DFT results

GaEt3 adsorbed on hydroxylated monoclinic HfO2(-111), with 2.3 terminal OH, 2.3 bridging OH and 2.3 H2O per nm², coverage 0.76 per nm², intact by r2SCAN+rVV10 (remark: a bond of the surface opens) => Bader charge on the adsorbate (net, positive for electron loss) -0.04 e, adsorption-induced change in vacuum level, ΔE_vac 0.12 eV
gas-phase dissociative ionization e⁻ + SiH(vinyl) → SiH + C2H3⁺ + 2 e⁻ by PBE0-D3(BJ)//ωB97X-D3(BJ) (remark: not checked against measurements) => thermochemical threshold at 0 K 12.22 eV
the reaction H2* + F* → HF* + H* on Al-terminated Al3Ta(110) by r2SCAN+rVV10//rev-vdW-DF2 (remark: not checked against measurements) => energy of reaction with all species adsorbed separately 1.54 eV
gaseous WClBr4⁺, singlet, cation of: tetrabromochlorotungsten by ωB97X-D3(BJ) => W–Cl distance 2.241 Å, minimum W–Br distance between central atom and ligand 2.341 Å, longest centre–ligand distance r_max(W–Br) 2.374 Å, smallest Br–W–Br bond angle 90 degrees, ∠(Br–W–Br)_max 120 degrees, smallest Br–W–Cl bond angle 89 degrees
AlN (P63mc, No. 186), N recoil, wurtzite-type, 192-atom supercell at 0 K, one trajectory, recoil atom 4-fold coordinated by Al, launched with 20.6 eV along [-1 0.57 0.43 0.55], 33° from head-on with a bonding partner, Al atom 1.6 Å along the launch line and 1.0 Å off it by r2SCAN molecular dynamics => number of aluminum vacancies remaining 0.00, number of nitrogen vacancies remaining 1, total number of atoms left in interstitial, off-lattice or antisite positions 2, number of replacement atoms (excluding antisites) 0.00, final displacement of the primary knock-on atom 4.4 Å
regular Ga-O bond near the a-HfO2/a-InGa3Zn2O8 interface, 2.2 Å into the amorphous InGa3Zn2O8 from interface 1, total charge 0, reaction: Ga-O + HF → Ga-F + H-O by HISS (remark: one path at one site in one model; the bonds that change differ from those named; an end point may not be fully relaxed; more than one step, with one saddle converged; the path dips below its start; not checked against measurements) => energy barrier from the initial state to the transition state 0.72 eV
hexagonal wurtzite AlN containing indium on 25% of cation sites, arranged as whole columns along [0001], σ = 0, Al36In12N48 cell, uniform +P → layered hexagonal → −P switching by HSE06 on r2SCAN+rVV10 geometries => theoretical band gap E_g (at the transition state) 2.88 eV
hcp Ru(0001) / C40 NbSi2(0001) junction, stack given from the bottom up, 3/1 in-plane cell matching, maximum strain 1.2%, parallel close-packed rows by PBEsol (remark: the same calculation in r2SCAN missed its lab check; an idealized interface; a lower structure may exist) => work of adhesion between lower Ru and upper NbSi2 5.30 J/m2